Computed values

NbSeSH (space group R3m), -4.5% [112̄0] uniaxial strain; rVV10 (remark: doubtful); effective mass of electrons: 0.71 m_0
GaSbSe (space group Cm), at 2 GPa; HSE06 hybrid DFT; effective mass of electrons: 0.51 m_0
Lu₂GeTe (space group I4̄2d); DFT (PBEsol) (remark: doubtful); effective mass of electrons: 0.66 m_0
MoW₂Te₆ (space group P6̄m2); rev-vdW-DF2; effective mass of electrons: 0.50 m_0
In4Ga2Se5S (space group P3m1); DFT-LDA; effective mass of electrons: 0.09 m_0
ScOI (space group C2/m), -3% biaxial strain in the (100) plane; rVV10; effective mass of electrons: 1.55 m_0
ZnSrS₂O₈ (space group P3̄); DFT (PBEsol); effective mass of electrons: 0.53 m_0
BiCdKBr₆ (space group P312); r2SCAN meta-GGA (remark: doubtful: two programs disagree under PBEsol); effective mass of electrons: 0.97 m_0
β-vanadium pentoxide, (001)-plane biaxial strain: +2%; vdW-DF-C09 (remark: doubtful); effective mass of electrons: 1.12 m_0
Zn₆SSe₂Te₃ (space group Pm), (001)-plane biaxial strain: -3%; DFT (PBEsol); effective mass of electrons: 0.11 m_0
C₉H₁₁ClN₂O (space group P1̄), 0.5 GPa; r²SCAN+D3(BJ) (remark: doubtful); effective mass of electrons: 5.08 m_0
C₁₆H₁₁IO (space group P1); GLLB-SC (remark: doubtful); effective mass of electrons: 4.88 m_0
Zn₂CaS₃ (space group C2/m); r2SCAN meta-GGA (remark: doubtful); effective mass of electrons: 0.50 m_0
MgMoO4 (space group C2/c); HSE06 hybrid DFT; effective mass of electrons: 2.32 m_0
Pb3Ti2SnO9 (space group Cm), -1.5% uniaxial strain along [001]; AM05 (remark: doubtful); effective mass of electrons: 1.29 m_0
FePSe (space group P2₁/c), -0.75% [001] uniaxial strain; GAM; effective mass of electrons: 2.12 m_0
ordered MgGeSb₀.₅P₀.₅As (space group P1); DFT (PBEsol); effective mass of electrons: 0.08 m_0
C₄MnNS₅ (space group C2/c), 4 GPa; HSE06 hybrid DFT (remark: doubtful); effective mass of electrons: 3.02 m_0
Te₂SeSO₈ (space group Cm), uniaxial strain ∥ [100]: -2.4%, transverse dimensions constant; mBEEF; effective mass of electrons: 0.59 m_0
SnCaTeO₆ (space group P312); HSE06 hybrid DFT; effective mass of electrons: 0.41 m_0
Hf₃Pb₂CaO₉ (space group Cmmm), 4.5 GPa; r2SCAN meta-GGA; effective mass of electrons: 0.58 m_0
Ge2SeTe (space group Pmn21), +1.2% biaxial strain in the (010) plane; rev-vdW-DF2 (remark: doubtful); effective mass of electrons: 0.27 m_0
ordered Mg₀.₅Hg₀.₅GeAs₂ (space group I4̄); r2SCAN meta-GGA; effective mass of electrons: 0.03 m_0
OsNaCsO₄ (space group I4̄), +1% [001] uniaxial strain; r2SCAN meta-GGA; effective mass of electrons: 4.48 m_0
Pd₂SiS₆ (space group C2/m); HSE06+D3(BJ); effective mass of electrons: 0.73 m_0
cubic perovskite strontium stannate; AM05; effective mass of electrons: 0.20 m_0
trirutile magnesium tantalate, (001)-plane biaxial strain: -3%; SCAN+rVV10; effective mass of electrons: 1.35 m_0
BaZnO2 (space group P3121), +1% uniaxial strain along [0001]; WC; effective mass of electrons: 0.35 m_0
Ga₆Sr₄O₁₂S (space group I4̄3m); mTASK; effective mass of electrons: 0.52 m_0
ordered Mo₀.₇₅W₀.₂₅S₃ (space group Cm); vdW-DF-cx; effective mass of electrons: 0.99 m_0
ordered Zr₂FePtSb₀.₅As₁.₅ (space group C2), (100) in-plane biaxial strain of -4.5%, no out-of-plane cell relaxation; DFT (PBEsol) (remark: doubtful); effective mass of electrons: 0.49 m_0
NiPt₂Ti₃Si₃ (space group P3m1); LAK; effective mass of electrons: 2.12 m_0